Relaxed structures from a DFT study of these cases:
- a Ga vacancy with added 3 H near the interface of Al2O3 on GaN(0001)
- a Ga vacancy near the interface of Al2O3 on GaN(0001)

They can include metastable forms and reference structures, such as a clean host or a free molecule. Learned potentials proposed many of the starting structures, and made any amorphous part.

A periodic cell (Al52Ga74H7N75O79, charge +1, net moment 1 μB), relaxed in r2SCAN:
287
Lattice="11.4785 0 0 -0.4415 11.47 0 -0.3313 -0.3754 23.6772" pbc="T T T"
N 0.743 10.066 0.03
N 8.685 2.434 0.117
N 2.478 3.991 0.058
N 10.893 4.776 0.071
N 7.8 5.47 0.051
N 6.485 0.152 0.225
N 0.285 1.673 0.174
N 4.693 6.244 0.178
N 1.63 7.048 0.244
N 6.907 8.53 0.153
N 3.846 9.338 0.171
N 9.98 7.814 0.304
N 9.097 10.871 0.276
Ga 5.101 1.458 0.66
Ga 2.109 2.182 0.673
Ga 10.427 3.008 0.732
Ga 7.299 3.715 0.669
Ga 4.253 4.448 0.742
Ga 2.489 10.604 0.728
Ga 8.247 0.713 0.84
Ga 1.16 5.226 0.756
Ga 9.526 5.98 0.781
Ga 6.502 6.729 0.768
Ga 3.425 7.555 0.81
Ga 0.284 8.34 0.818
Ga 5.61 9.809 0.803
Ga 10.914 11.322 0.77
Ga 8.628 9.071 0.879
N 5.149 1.433 2.659
N 2.079 2.199 2.655
N 10.469 2.971 2.699
N 7.359 3.722 2.675
N 4.271 4.484 2.709
N 1.192 5.259 2.718
N 9.579 6.008 2.744
N 6.494 6.781 2.732
N 5.611 9.85 2.748
N 2.506 10.615 2.702
N 10.92 11.372 2.724
N 8.25 0.687 2.77
N 3.402 7.557 2.751
N 0.319 8.325 2.761
N 8.686 9.087 2.806
Ga 3.397 0.932 3.327
Ga 0.322 1.697 3.335
Ga 5.606 3.207 3.324
Ga 2.512 3.972 3.344
Ga 6.475 0.177 3.358
Ga 8.7 2.479 3.353
Ga 10.915 4.743 3.369
Ga 7.811 5.491 3.35
Ga 4.73 6.265 3.352
Ga 1.64 7.035 3.379
Ga 10.027 7.795 3.376
Ga 6.921 8.565 3.394
Ga 3.838 9.35 3.361
Ga 0.762 10.108 3.387
Ga 9.149 10.883 3.38
N 6.499 0.189 5.309
N 3.403 0.951 5.289
N 0.331 1.709 5.298
N 8.725 2.477 5.312
N 5.622 3.233 5.285
N 2.521 3.995 5.308
N 10.932 4.758 5.326
N 7.831 5.524 5.304
N 4.74 6.298 5.307
N 1.65 7.05 5.333
N 10.047 7.816 5.334
N 6.944 8.598 5.336
N 3.852 9.362 5.314
N 0.766 10.118 5.337
N 9.165 10.896 5.328
Ga 5.167 1.458 5.937
Ga 7.388 3.743 5.938
Ga 4.294 4.511 5.925
Ga 6.512 6.807 5.941
Ga 11.368 -0.061 5.968
Ga 8.269 0.694 5.955
Ga 2.084 2.218 5.968
Ga 10.491 2.977 5.966
Ga 1.211 5.272 5.983
Ga 9.596 6.028 5.951
Ga 3.417 7.577 5.952
Ga 0.334 8.331 5.971
Ga 8.723 9.11 5.95
Ga 5.616 9.882 5.959
Ga 2.536 10.644 5.952
N -0.083 -0.055 7.921
N 8.291 0.691 7.909
N 5.175 1.469 7.88
N 2.092 2.233 7.933
N 10.515 2.984 7.925
N 7.411 3.75 7.883
N 4.311 4.536 7.87
N 9.615 6.034 7.901
N 6.544 6.839 7.883
N 3.431 7.595 7.906
N 0.36 8.34 7.942
N 8.759 9.124 7.896
N 5.632 9.903 7.906
N 2.552 10.656 7.896
N 1.227 5.292 7.955
Ga 8.741 2.472 8.539
Ga 5.633 3.25 8.493
Ga 7.84 5.537 8.527
Ga 4.78 6.321 8.498
Ga 10.06 7.822 8.51
Ga 6.983 8.64 8.512
Ga 3.869 9.385 8.547
Ga 0.801 10.137 8.533
Ga 6.512 0.228 8.559
Ga 3.427 0.96 8.568
Ga 0.34 1.709 8.622
Ga 2.573 4.011 8.561
Ga 10.928 4.768 8.579
Ga 1.688 7.08 8.578
Ga 9.196 10.905 8.572
N 5.638 3.273 10.411
N 4.833 6.344 10.421
N 9.954 7.768 10.446
N 7.007 8.702 10.445
N 6.496 0.289 10.508
N 3.417 0.976 10.516
N 8.753 2.478 10.475
N 2.622 4.02 10.525
N 7.824 5.533 10.476
N 3.88 9.408 10.494
N 0.87 10.236 10.474
N 9.241 10.924 10.522
N 0.34 1.709 10.615
N 10.931 4.773 10.552
N 1.829 7.001 10.578
H 10.836 7.997 10.895
H 0.643 9.334 10.879
Ga 7.392 3.732 11.033
H 1.172 7.617 11.05
Ga 4.412 4.581 11.081
Ga 1.254 5.228 11.133
Ga 6.571 6.892 11.077
Ga 8.768 9.172 11.126
Ga 5.663 9.96 11.07
Ga 8.29 0.708 11.195
Ga 5.147 1.563 11.176
Ga 2.132 2.251 11.183
Ga 10.462 2.978 11.188
Ga 9.558 6.006 11.168
Ga 3.605 7.626 11.155
Ga 2.61 10.683 11.219
Ga -0.059 -0.097 11.286
H 8.337 0.586 12.726
O 7.287 3.33 12.837
O 6.745 7.426 12.832
O 4.719 2 12.941
O 4.91 4.791 12.9
O 4.114 7.543 12.924
O 9.222 9.007 12.927
O 5.452 10.026 12.895
O 1.824 2.437 13.015
O 1.162 5.082 12.952
O 9.152 6.191 12.959
O -0.098 10.789 13.033
O 10.34 3.088 13.124
O 2.654 10.845 13.086
O 0.163 7.756 13.64
Al 8.27 7.735 13.681
Al 5.63 3.303 13.761
Al 0.545 3.579 13.819
Al 4.313 6.095 13.935
Al 5.498 8.427 13.851
Al 8.623 3.029 13.974
Al 10.8 9.318 13.983
Al 4.245 10.857 13.951
Al 1.668 -0.212 14.326
Al 0.999 6.375 14.256
Al 2.931 2.409 14.433
Al 9.631 5.719 14.57
O 2.757 6.146 14.736
O 8.696 1.444 14.785
O -0.28 4.967 14.84
O 7.058 8.69 14.883
O 5.556 0.5 14.998
O 4.187 3.567 14.989
O 4.353 9.389 14.994
O 0.449 0.892 15.127
O 8.627 4.423 15.072
O 5.452 6.764 15.098
O 3.074 0.767 15.185
O 6.709 3.004 15.231
O 9.26 7.327 15.185
O 9.552 10.302 15.172
O 0.792 9.789 15.266
Al 10.199 0.588 15.353
O 1.491 3.162 15.352
Al 7.036 1.225 15.614
Al 8.048 9.768 15.903
O 0.863 6.544 16.252
Al 7.372 4.32 16.448
Al 2.585 6.508 16.443
Al 6.621 7.443 16.374
Al 4.487 0.85 16.496
O 7.307 11.201 16.519
Al 0.708 2.037 16.648
Al -0.014 5.064 16.632
Al 4.227 3.903 16.727
Al 4.063 9.192 16.68
O 10.382 1.559 16.816
O 2.611 8.211 16.849
Al 0.941 9.036 16.837
O 7.568 6.081 17.021
Al 9.398 7.451 17.053
O 6.109 1.435 17.218
O 10.028 5.793 17.192
O 7.995 8.57 17.17
O 3.735 2.321 17.289
O 5.78 4.348 17.402
O 3.129 5.169 17.432
O 5.285 8.102 17.407
O 10.745 8.677 17.367
O 3.934 10.771 17.464
O 0.207 3.625 17.572
O 8.506 3.739 17.735
Al 7.101 0.343 18.072
O 1.52 1.361 18.134
Al 9.499 2.38 18.064
O 1.495 9.792 18.438
Al 8.86 5.367 18.598
O 8.467 1.114 18.773
Al 3.216 2.258 18.977
Al 10.188 9.221 19.017
O 9.516 7.238 19.079
Al 4.997 7.644 19.1
Al 1.474 -0.086 19.169
Al 5.786 4.573 19.196
O 5.867 10.742 19.227
O -0.687 10.961 19.169
O 1.512 6.594 19.316
Al 0.248 3.463 19.426
Al 2.826 5.3 19.376
O 4.555 5.972 19.415
Al 4.047 10.618 19.376
O 10.549 2.14 19.488
O 2.099 3.632 19.453
O 3.665 8.777 19.453
O 8.661 10.095 19.46
O 3.345 0.55 19.631
O 10.541 4.887 19.623
Al 1.837 8.4 19.62
Al 9.842 0.431 19.694
O 4.737 3.2 19.702
O 7.425 5.088 19.734
Al -0.37 6.637 19.824
O 6.44 8.046 19.949
Al 7.071 9.633 19.857
O 0.016 8.477 20.058
O 1.496 -0.335 21.108
O 0.464 3.56 21.338
O 2.934 5.17 21.309
O 3.919 10.578 21.336
O 9.292 0.606 21.425
O 6.655 2.003 21.377
Al 5.17 2.884 21.549
O 1.953 8.579 21.452
Al 3.093 0.416 21.649
O 3.342 2.245 21.58
O 8.864 3.803 21.606
O 5.708 4.72 21.568
Al 7.515 5.075 21.625
O 10.741 6.339 21.596
O 7.166 9.722 21.64
O 7.947 6.868 21.74
O 4.766 7.602 21.743
Al 0.39 9.537 21.74
Al 2.174 3.618 21.818
Al 10.517 4.512 21.798
O 9.972 9.23 21.788
Al 8.282 2.09 21.899
Al 6.568 8.03 21.884
Al 4.401 5.863 21.987
Al 3.584 8.954 21.98
Al 9.548 7.503 22.149
Al 8.699 10.442 22.122
H -0.067 1.284 22.829
H 6.189 -0.246 22.88
H 1.296 6.708 22.901
N 3.034 0.481 23.644
N 5.205 2.836 23.665

A periodic cell (Al52Ga74H7N75O79, charge +1, net moment 1 μB), relaxed in r2SCAN:
287
Lattice="11.4785 0 0 -0.4415 11.47 0 -0.3313 -0.3754 23.6772" pbc="T T T"
N 7.853 5.499 0.039
N 0.784 10.092 0.035
N 8.733 2.459 0.111
N 2.519 4.006 0.082
N 10.946 4.788 0.125
N 6.954 8.555 0.148
N 6.532 0.176 0.224
N 0.328 1.69 0.186
N 4.74 6.266 0.164
N 1.676 7.066 0.247
N 3.896 9.368 0.187
N 10.038 7.834 0.29
N 9.145 10.887 0.288
Ga 5.153 1.486 0.668
Ga 2.15 2.196 0.697
Ga 7.348 3.74 0.671
Ga 4.306 4.472 0.748
Ga 2.536 10.63 0.739
Ga 8.291 0.735 0.846
Ga 10.467 3.011 0.764
Ga 1.217 5.248 0.795
Ga 9.568 6.007 0.799
Ga 6.546 6.752 0.767
Ga 3.474 7.575 0.812
Ga 0.335 8.36 0.828
Ga 5.663 9.832 0.817
Ga 10.957 11.341 0.793
Ga 8.675 9.082 0.883
N 5.181 1.452 2.657
N 2.106 2.212 2.666
N 10.495 2.981 2.715
N 7.389 3.739 2.671
N 4.303 4.499 2.709
N 1.222 5.274 2.737
N 9.604 6.024 2.749
N 6.524 6.796 2.727
N 2.535 10.632 2.704
N 10.948 11.384 2.736
N 8.281 0.701 2.773
N 3.432 7.571 2.75
N 0.349 8.34 2.765
N 8.716 9.098 2.806
N 5.645 9.865 2.754
Ga 3.429 0.948 3.328
Ga 0.348 1.709 3.346
Ga 5.634 3.225 3.325
Ga 2.544 3.987 3.346
Ga 4.758 6.282 3.349
Ga 6.501 0.194 3.358
Ga 8.719 2.495 3.358
Ga 10.935 4.76 3.371
Ga 7.832 5.508 3.352
Ga 1.668 7.054 3.382
Ga 10.053 7.811 3.379
Ga 6.948 8.577 3.397
Ga 3.867 9.367 3.355
Ga 0.791 10.123 3.391
Ga 9.172 10.894 3.385
N 6.511 0.194 5.311
N 3.424 0.955 5.288
N 0.344 1.712 5.308
N 8.731 2.484 5.317
N 5.637 3.239 5.289
N 2.538 4 5.306
N 10.935 4.765 5.326
N 7.841 5.53 5.307
N 4.757 6.302 5.306
N 1.662 7.055 5.336
N 10.058 7.819 5.333
N 6.96 8.599 5.342
N 3.869 9.371 5.308
N 0.783 10.121 5.342
N 9.178 10.894 5.337
Ga 8.28 0.697 5.944
Ga 5.184 1.463 5.938
Ga 7.399 3.752 5.94
Ga 4.309 4.515 5.917
Ga 6.526 6.808 5.944
Ga 3.435 7.584 5.928
Ga 2.554 10.648 5.944
Ga 11.383 -0.063 5.963
Ga 2.106 2.219 5.95
Ga 10.498 2.982 5.955
Ga 1.217 5.268 5.963
Ga 9.603 6.034 5.95
Ga 0.34 8.332 5.961
Ga 8.738 9.103 5.952
Ga 5.633 9.883 5.951
N -0.081 -0.065 7.929
N 8.286 0.687 7.902
N 5.175 1.47 7.89
N 2.104 2.227 7.915
N 10.504 2.983 7.919
N 7.406 3.757 7.893
N 4.306 4.534 7.867
N 1.205 5.271 7.937
N 9.598 6.039 7.906
N 6.538 6.831 7.896
N 3.432 7.601 7.88
N 0.344 8.332 7.938
N 8.762 9.101 7.907
N 5.634 9.897 7.907
N 2.553 10.657 7.896
Ga 6.508 0.221 8.547
Ga 8.728 2.471 8.521
Ga 5.628 3.256 8.494
Ga 2.564 4.005 8.534
Ga 7.836 5.539 8.549
Ga 4.762 6.322 8.477
Ga 1.681 7.067 8.511
Ga 6.979 8.632 8.511
Ga 3.866 9.384 8.531
Ga 0.809 10.118 8.515
Ga 9.179 10.89 8.533
Ga 3.424 0.961 8.568
Ga 0.35 1.721 8.567
Ga 10.895 4.773 8.565
Ga 10.058 7.802 8.551
N 5.619 3.278 10.422
N 4.773 6.347 10.406
N 6.489 0.268 10.505
N 3.402 0.973 10.532
N 8.729 2.469 10.463
N 2.587 4.01 10.504
N 7.795 5.535 10.518
N 1.846 6.92 10.459
N 9.963 7.724 10.51
N 7 8.685 10.451
N 3.857 9.409 10.486
N 0.869 10.176 10.48
N 9.212 10.893 10.49
N 0.35 1.714 10.562
N 10.852 4.77 10.553
H 0.674 9.255 10.869
Ga 1.182 5.221 11.041
H 10.86 7.922 10.954
Ga -0.069 -0.099 11.075
Ga 10.454 2.957 11.126
Ga 7.375 3.726 11.051
Ga 4.369 4.582 11.067
Ga 6.51 6.885 11.06
Ga 3.513 7.636 11.122
Ga 8.766 9.14 11.135
Ga 5.648 9.939 11.059
Ga 8.279 0.694 11.158
Ga 5.152 1.551 11.166
Ga 2.123 2.252 11.21
Ga 2.594 10.68 11.223
Ga 9.498 5.993 11.309
H 8.383 0.613 12.692
O 6.576 7.38 12.826
O 4.793 1.929 12.942
O 7.305 3.348 12.873
O 4.759 4.769 12.911
O 1.074 5.019 12.857
O 3.87 7.492 12.911
O 5.354 9.969 12.879
O 9.101 8.941 12.955
O -0.219 11.006 12.963
O 1.812 2.456 13.053
O 10.37 2.971 13.066
O 2.566 10.843 13.119
O 9.005 6.109 13.157
H 11.169 0.229 13.379
O 0.188 7.818 13.444
Al 5.588 3.303 13.746
Al 8.118 7.654 13.672
Al 0.46 3.591 13.814
Al 5.292 8.346 13.822
Al 8.707 2.868 13.888
Al 4.008 6.037 13.935
Al 4.197 10.848 13.931
Al 0.826 6.347 14.005
Al 10.546 8.952 14.237
Al 1.199 11.202 14.392
Al 2.806 2.438 14.549
O 8.616 1.299 14.767
O -0.325 5.162 14.847
O 2.431 6.127 14.795
Al 9.305 5.695 14.943
O 6.949 8.591 14.867
O 5.475 0.46 15.029
O 4.097 3.606 15.005
O 4.249 9.395 14.977
O 0.294 0.793 15.116
O 5.079 6.832 15.058
O 6.613 2.955 15.233
O 8.945 3.971 15.196
O 9.567 7.586 15.162
O 9.432 10.19 15.229
O 2.957 0.784 15.267
O 0.679 9.721 15.268
O 1.316 3.128 15.378
Al 10.041 0.448 15.486
Al 6.977 1.16 15.599
O 7.502 5.904 15.665
Al 7.936 9.596 15.968
Al 6.476 7.28 16.145
Al 7.433 4.188 16.309
Al 4.46 0.834 16.53
Al 2.392 6.47 16.531
Al 0.579 1.951 16.642
Al -0.191 5.019 16.649
O 7.272 11.087 16.562
Al 4.326 3.962 16.741
Al 4.04 9.135 16.668
O 2.54 8.209 16.827
O 10.298 1.379 16.92
O 0.719 6.444 16.91
Al 0.958 9.128 16.907
O 9.699 5.787 16.975
Al 9.578 7.569 17.093
O 7.926 8.241 17.118
O 6.125 1.409 17.217
O 3.801 2.368 17.303
O 5.904 4.513 17.384
O 3.217 5.207 17.439
O 5.29 8.025 17.352
O 10.746 8.876 17.436
O -0.068 3.508 17.525
O 3.94 10.735 17.457
O 8.474 3.791 17.792
Al 7.141 0.355 18.093
O 1.471 1.345 18.079
Al 9.547 2.451 18.071
O 1.536 9.849 18.487
Al 9.04 5.327 18.715
O 8.467 1.186 18.797
Al 3.332 2.329 19.011
O 9.674 7.197 19.006
Al 5.051 7.666 19.075
Al 10.26 9.305 19.127
Al 1.515 -0.022 19.21
Al 5.882 4.636 19.217
O 5.885 10.771 19.241
O 2.121 3.655 19.348
O 8.662 10.111 19.337
O -0.646 11.009 19.329
Al 0.298 3.45 19.409
Al 2.91 5.31 19.384
O 4.633 6 19.438
O 3.722 8.801 19.42
Al 4.069 10.641 19.363
O 10.55 2.182 19.543
O 10.696 4.942 19.454
O 1.658 6.631 19.462
O 3.379 0.602 19.593
Al 9.845 0.488 19.697
O 4.812 3.263 19.685
O 7.522 5.2 19.717
Al 1.922 8.434 19.66
Al -0.209 6.651 19.819
O 6.484 8.079 19.937
Al 7.098 9.671 19.863
O 0.094 8.485 20.076
O 1.568 -0.279 21.14
O 0.527 3.62 21.32
O 3.03 5.127 21.303
O 3.961 10.616 21.319
O 9.307 0.616 21.425
O 6.72 2.073 21.352
O 3.392 2.282 21.543
O 5.796 4.768 21.537
O 2.02 8.648 21.475
Al 5.236 2.936 21.575
O 8.951 3.852 21.583
O 10.769 6.311 21.558
O 7.228 9.751 21.631
Al 3.152 0.454 21.68
Al 7.593 5.128 21.661
O 8.011 6.918 21.727
O 4.813 7.641 21.741
O 10.012 9.261 21.735
Al 0.46 9.595 21.769
Al 8.337 2.126 21.9
Al 2.224 3.638 21.876
Al 10.595 4.514 21.923
Al 6.618 8.063 21.889
Al 4.465 5.893 21.978
Al 3.649 9.001 22.012
Al 9.618 7.522 22.142
Al 8.747 10.469 22.15
H -0.025 1.293 22.842
H 6.238 -0.225 22.879
H 1.342 6.719 22.904
N 3.085 0.513 23.649
N 5.251 2.868 23.649

A periodic cell (Al52Ga74H7N75O79, charge +1, net moment 1 μB), relaxed in r2SCAN:
287
Lattice="11.4785 0 0 -0.4415 11.47 0 -0.3313 -0.3754 23.6772" pbc="T T T"
N 7.858 5.498 0.035
N 0.786 10.092 0.035
N 8.736 2.458 0.108
N 2.524 4.004 0.081
N 10.95 4.785 0.126
N 6.958 8.553 0.144
N 6.535 0.174 0.221
N 0.331 1.689 0.183
N 4.744 6.265 0.163
N 1.68 7.064 0.242
N 3.901 9.367 0.189
N 10.042 7.834 0.284
N 9.149 10.885 0.286
Ga 5.158 1.486 0.671
Ga 2.152 2.194 0.7
Ga 7.352 3.739 0.674
Ga 2.54 10.63 0.741
Ga 8.294 0.733 0.846
Ga 10.47 3.008 0.766
Ga 4.309 4.471 0.75
Ga 1.222 5.246 0.796
Ga 9.572 6.006 0.799
Ga 6.55 6.751 0.769
Ga 3.477 7.573 0.813
Ga 0.339 8.358 0.827
Ga 5.668 9.831 0.82
Ga 10.959 11.342 0.795
Ga 8.678 9.08 0.882
N 5.18 1.45 2.655
N 2.106 2.208 2.664
N 10.494 2.977 2.713
N 7.387 3.735 2.667
N 4.303 4.495 2.707
N 1.222 5.27 2.733
N 9.604 6.02 2.743
N 6.524 6.792 2.724
N 3.432 7.567 2.747
N 2.535 10.63 2.7
N 10.947 11.382 2.734
N 8.279 0.698 2.77
N 0.349 8.336 2.758
N 8.715 9.094 2.801
N 5.644 9.862 2.753
Ga 3.427 0.944 3.33
Ga 0.347 1.706 3.347
Ga 5.634 3.222 3.329
Ga 2.544 3.983 3.348
Ga 6.499 0.191 3.358
Ga 8.718 2.492 3.359
Ga 10.935 4.756 3.371
Ga 7.832 5.504 3.353
Ga 4.757 6.278 3.35
Ga 1.668 7.049 3.381
Ga 10.052 7.807 3.376
Ga 6.947 8.572 3.397
Ga 3.865 9.363 3.356
Ga 0.79 10.118 3.389
Ga 9.17 10.89 3.384
N 6.504 0.189 5.307
N 3.418 0.948 5.287
N 0.34 1.708 5.304
N 8.726 2.48 5.314
N 5.633 3.233 5.291
N 2.535 3.993 5.304
N 10.932 4.757 5.32
N 7.837 5.522 5.302
N 4.751 6.296 5.303
N 1.658 7.048 5.327
N 10.052 7.812 5.322
N 6.953 8.592 5.339
N 3.861 9.364 5.305
N 0.778 10.115 5.333
N 9.172 10.89 5.331
Ga 8.273 0.693 5.938
Ga 5.177 1.457 5.94
Ga 7.395 3.747 5.946
Ga 4.305 4.509 5.92
Ga 9.6 6.028 5.949
Ga 6.521 6.798 5.942
Ga 3.427 7.577 5.93
Ga 5.624 9.877 5.946
Ga 2.545 10.64 5.946
Ga 11.38 -0.07 5.956
Ga 2.101 2.214 5.952
Ga 10.493 2.977 5.955
Ga 1.213 5.263 5.963
Ga 0.333 8.324 5.958
Ga 8.735 9.094 5.95
N -0.086 -0.071 7.916
N 8.27 0.684 7.895
N 5.162 1.463 7.892
N 2.097 2.219 7.914
N 10.493 2.971 7.917
N 7.399 3.749 7.9
N 4.299 4.525 7.869
N 1.199 5.262 7.931
N 9.594 6.022 7.891
N 6.53 6.816 7.89
N 3.421 7.59 7.878
N 0.334 8.321 7.912
N 8.75 9.096 7.895
N 5.616 9.892 7.898
N 2.538 10.647 7.896
Ga 6.494 0.212 8.539
Ga 8.719 2.462 8.524
Ga 5.62 3.247 8.498
Ga 2.554 3.999 8.535
Ga 4.752 6.314 8.479
Ga 1.661 7.065 8.522
Ga 6.963 8.62 8.485
Ga 3.85 9.372 8.528
Ga 0.791 10.095 8.513
Ga 9.172 10.888 8.502
Ga 3.41 0.947 8.569
Ga 0.341 1.712 8.56
Ga 10.89 4.765 8.558
Ga 7.84 5.537 8.556
Ga 10.057 7.783 8.588
N 5.61 3.263 10.43
N 4.766 6.337 10.409
N 6.959 8.677 10.427
N 6.469 0.258 10.5
N 3.38 0.945 10.539
N 8.718 2.446 10.476
N 2.576 3.997 10.507
N 10.849 4.755 10.544
N 7.8 5.524 10.53
N 1.824 6.919 10.454
N 9.993 7.739 10.484
N 3.837 9.394 10.487
N 0.831 10.131 10.477
N 9.196 10.889 10.464
N 0.337 1.703 10.554
H 0.538 9.204 10.808
Ga 8.794 9.076 10.931
Ga 7.373 3.722 11.047
Ga 1.171 5.23 11.024
Ga 6.509 6.874 11.044
Ga 5.623 9.928 11.044
Ga -0.079 -0.118 11.05
Ga 8.263 0.664 11.139
Ga 10.447 2.956 11.113
Ga 4.357 4.573 11.059
Ga 3.486 7.616 11.11
Ga 5.129 1.536 11.163
Ga 2.107 2.24 11.197
Ga 9.546 6.077 11.245
Ga 2.549 10.64 11.217
H 8.364 0.485 12.68
O 6.547 7.376 12.825
O 7.306 3.334 12.873
O 4.76 4.757 12.911
O 1.07 5.023 12.853
O 3.847 7.48 12.911
O 8.956 9.041 12.932
O 5.355 9.968 12.877
O 4.792 1.907 12.955
O -0.211 11.088 12.957
O 1.812 2.449 13.052
O 10.376 2.96 13.069
O 2.56 10.833 13.124
O 9.04 6.188 13.159
H 8.593 9.889 13.236
H 11.251 0.383 13.339
O 0.211 7.841 13.581
Al 5.592 3.294 13.738
Al 8.06 7.607 13.699
Al 0.469 3.585 13.802
Al 5.257 8.345 13.807
Al 8.715 2.878 13.879
Al 4.011 6.025 13.932
Al 4.198 10.863 13.921
Al 0.847 6.334 14.013
Al 1.21 11.233 14.378
Al 2.817 2.447 14.541
Al 10.685 8.932 14.487
O 8.62 1.302 14.753
O 2.442 6.109 14.811
O -0.318 5.169 14.858
Al 9.333 5.711 14.933
O 6.961 8.604 14.872
O 5.488 0.453 15.037
O 4.107 3.607 15.009
O 4.242 9.402 14.973
O 0.299 0.803 15.125
O 5.077 6.84 15.055
O 6.619 2.962 15.237
O 8.945 3.992 15.179
O 9.572 7.619 15.203
O 9.422 10.194 15.193
O 2.967 0.795 15.263
O 0.69 9.772 15.334
O 1.323 3.134 15.374
Al 10.047 0.467 15.475
Al 6.983 1.171 15.601
O 7.514 5.933 15.627
Al 7.938 9.59 16.005
Al 6.464 7.282 16.147
Al 7.444 4.206 16.293
Al 4.465 0.837 16.531
Al 2.394 6.467 16.542
Al 0.587 1.954 16.642
O 7.298 11.096 16.569
Al 4.336 3.964 16.743
Al -0.188 5.019 16.659
Al 4.042 9.14 16.664
O 2.542 8.211 16.835
O 10.296 1.377 16.918
O 0.724 6.439 16.938
O 9.697 5.788 16.978
Al 0.985 9.145 16.964
Al 9.574 7.563 17.138
O 7.92 8.236 17.141
O 6.133 1.41 17.219
O 3.812 2.37 17.311
O 5.918 4.536 17.374
O 3.228 5.208 17.445
O 5.29 8.031 17.351
O 10.75 8.885 17.439
O -0.067 3.502 17.523
O 3.939 10.736 17.456
O 8.48 3.79 17.78
Al 7.149 0.363 18.1
O 1.468 1.335 18.073
Al 9.555 2.453 18.071
O 1.554 9.857 18.52
Al 9.048 5.313 18.72
O 8.473 1.194 18.804
Al 3.357 2.337 19.024
O 9.683 7.2 19.014
Al 5.058 7.669 19.078
Al 1.521 -0.009 19.226
Al 5.894 4.644 19.216
Al 10.265 9.307 19.15
O 5.889 10.771 19.237
O 2.131 3.652 19.344
O 8.664 10.114 19.324
O -0.639 11.009 19.342
Al 0.309 3.449 19.41
O 10.708 4.943 19.44
Al 2.923 5.306 19.388
O 4.644 6.003 19.436
O 3.73 8.801 19.423
Al 4.071 10.642 19.365
O 10.56 2.182 19.542
O 1.674 6.629 19.473
O 3.386 0.607 19.592
Al 9.851 0.492 19.7
O 4.829 3.271 19.682
O 7.534 5.198 19.715
Al 1.937 8.429 19.682
Al -0.194 6.645 19.821
O 6.494 8.08 19.933
Al 7.103 9.673 19.862
O 0.107 8.478 20.075
O 1.576 -0.272 21.146
O 6.727 2.074 21.346
O 0.535 3.624 21.316
O 3.043 5.123 21.301
O 3.966 10.618 21.317
O 9.312 0.616 21.424
O 3.402 2.285 21.534
O 5.805 4.772 21.534
O 2.028 8.653 21.486
Al 5.248 2.94 21.582
O 8.959 3.851 21.578
O 10.773 6.305 21.553
O 7.235 9.752 21.627
Al 3.161 0.458 21.689
Al 7.601 5.129 21.669
O 8.017 6.918 21.722
O 4.819 7.643 21.736
O 10.017 9.261 21.718
Al 0.469 9.603 21.779
Al 8.342 2.126 21.901
Al 2.231 3.638 21.879
Al 10.602 4.51 21.93
Al 6.625 8.063 21.889
Al 4.473 5.894 21.981
Al 3.659 9.004 22.019
Al 9.625 7.521 22.138
Al 8.752 10.469 22.152
H -0.021 1.291 22.839
H 6.24 -0.226 22.878
H 1.346 6.716 22.899
N 3.09 0.514 23.649
N 5.256 2.868 23.644
